When ordered Sn0.2Si0.7Ge0.1 [Cm] is calculated with MACE-MPA-0 (machine-learned potential), the modulus of rigidity (Hill average) is 33.55 GPa, the Hill-averaged Young's modulus is 87.71 GPa, the highest phonon frequency at q = 0 for the cell used in the calculation is 415.1 cm-1, the ΔE_mix vs. C2/m SnGe4 and C2/m SnSi4 is 9.036 meV per atom, the Voigt-Reuss-Hill Poisson ratio ν_VRH is 0.307 and the empirically estimated Vickers hardness is 5.067 GPa.
When a nanosheet of ordered Hf0.75Zr0.25S1.25Se0.75 [Pm] (thickness of 2 layers) is calculated with rev-vdW-DF2, the CBM effective mass is 0.36 m0.
We ran DFT-PBE on neutral antisite Ga on the P sublattice (site 4 of 4) in Ga5AlP4As2 [P3m1] (pure-element reservoirs, 36-atom supercell) and found that its formation energy is 1.4 eV.
We ran EAM (force field) on a (100)-oriented CoNiAl2 surface [P21] (d_slab = 4.6 Å) and found that its surface energy is 2.6 J/m2.
We ran DFT-PBE on a (100)-oriented CoB surface [Pnma] (d_slab = 5.1 Å) and found that its computed bandgap is 0.0 eV. When bulk CoB (Pnma) is measured, the band gap is 0 eV (a metal, no gap).
When a sheet of alpha-GeSe [Pnma] (4 layers) is calculated with DFT (LDA), the cleavage energy is 0.5 J/m2.
We ran DFT (r2SCAN) on Bi substituting for Pb in alpha-PbF2 [Pnma] (1 in 8) and found that its computed widest band gap in the vicinity of the Fermi level is 3.018 eV and its computed occupied-unoccupied gap is 1.071 eV. Measurements on undoped PbF2 (cubic, Fm-3m) find a band gap of 5.0 eV.
When the (110) surface of half-Heusler MnCoSb [F-43m] (6.2 Å film) is calculated with DFT-PBE, the work function Φ is 4.4 eV.
When a sheet of Sn3H is calculated with DFT-PBEsol, the density of electronic states g(E) within roughly 0.2 eV on either side of the Fermi level is 0.028 states/eV per atom.
When a (110)-oriented 3C-AlN surface (d_slab = 15.5 Å) is calculated with DFT-PBE, the ionisation energy is 5.6 eV. Experiment gives AlN (P63mc) an ionisation energy of 9.5 eV (air-exposed epitaxial film, unchanged after sputter and anneal, synchrotron ARUPS).
We ran DFT-PBE on YLuSi2O7 [C2] and found that its average volume per atom is 13 Å³/atom.
We ran DFT (r2SCAN) on a nanosheet of β-V2O5 (1 monolayer) and found that its E_vac − E_CBM is 7.3 eV. When V2O5 (Pmmn) is measured, the electron affinity is 6.46 eV.
When ordered AlP0.25Sb0.25As0.5 [Cm] is calculated with GFN1-xTB (tight binding), the highest phonon frequency at q = 0 for the cell used in the calculation is 416.0 cm-1.
We ran PET-OMAD-S (machine-learned potential) on a (001)-oriented Na4SnS4 surface [P-421c] (d_slab = 14.0 Å) and found that its surface energy is 0.4 J/m2.
When ordered Hf0.4Ti0.6N [Immm] is calculated with DFT-PBEsol, the average volume per atom is 10 Å³/atom.
We ran MACE-MPA-0 (machine-learned potential) on a (110)-oriented half-Heusler MgAgSb surface (d_slab = 9.2 Å) and found that its surface energy is 0.5 J/m2.